strained cells' levels (r²SCAN, without spin-orbit coupling) predicts that As2 Mg1 Te4 (R-3m, #166) (temperature: 300, bands: hse06, carriers: electrons, doping: 19) has an electrons' deformation potential of 1.8 eV. r2SCAN predicts that Dy3O4F (R-3m) has a bulk modulus of 155 GPa. r2SCAN gives the (11-2) surface of HgS2 (C2/c) (remark: perhaps lowered by a distortion) a surface energy of 0.10 J/m2. r²SCAN+U predicts that La1 Ni2 O7 Y1 (Imma, #74) has a volume of 11.4 Å³/atom. r²SCAN+rVV10 gives TlHg3Cd3SnAs3Se12 (R3) (temperature: 200) a lattice thermal conductivity along c at 200 K by the Boltzmann equation in r2SCAN of 0.39 W/(m K). r²SCAN+rVV10 predicts that As7 Li1 Na6 S14 Sc14(3-1-24) surface (R3, #146) has a surface energy of 0.80 J/m2. r2SCAN gives AcTiO3 (Pnma) (remark: the magnetic order is undecided) a largest atomic moment of 0.65 μB, a magnetisation of 0.18 T and a lead of parallel spins over the best other order of 1 meV per magnetic atom. r2SCAN predicts that Ir3 O1 Ta5(10-11) surface (P6_3/mcm, #193) has a work function of 4.37 eV. r2SCAN gives half-Heusler ZrPdGe a net magnetic moment of 0.00 μB/atom. r²SCAN+rVV10 gives Cs2 Ge1 Mg1 Te4(001) surface (C2/c, #15) an ionization energy of 4.23 eV. r²SCAN+rVV10 gives C1 N4 Si2 (Cmc2_1, #36) a volume of 13.1 Å³/atom. Boltzmann transport at a constant relaxation time (r²SCAN's bands fitted to HSE06's, with spin-orbit coupling) predicts that dimorphite (tetraarsenic trisulfide) (Pnma, #62) (temperature: 600, bands: hse06, doping: 21) has a Seebeck coefficient with 10²¹ holes per cm³ at 600 K from the bands alone of 136 μV/K, a conductivity mass with 10²¹ holes per cm³ at 600 K of 2.93 mₑ, a complexity factor with 10²¹ holes per cm³ at 600 K of 0.9, a peak power factor with holes at 600 K for 10 fs of 19.4 μW/(cm K²), a peak power factor with holes at 600 K for 10 fs along the best axis of 26.3 μW/(cm K²) and a ratio of the best axis's peak power factor with holes at 600 K to the worst axis's at that doping of 1.9. spin-polarised G0W0 from r²SCAN predicts that barium cuprate (Cmcm, #63) (start: r²SCAN) has a margin from the conduction edge up to the lowest empty d level by G0W0 from r2SCAN of 0.00 eV. r2SCAN gives Ge1 Li1 (Cmcm, #63) a spin polarisation of the current, negative for the minority spin of 0.00 %, a lowest plasma frequency of any direction of 3.80 eV, a highest plasma frequency of any direction of 6.18 eV, a resistivity times mean free path of 16.8 10⁻¹⁶ Ω m², a resistivity times mean free path, along the best axis of 12.1 10⁻¹⁶ Ω m² and a resistivity times mean free path, along the worst axis of 29.9 10⁻¹⁶ Ω m². r2SCAN predicts that Bi1 Cl6 Sc1 (C2, #5) has a calculated least direct gap of 4.06 eV. r2SCAN predicts that B6 Sc1 Ti2 (P6/mmm, #191) has a shear modulus of 252 GPa and a Young's modulus of 558 GPa.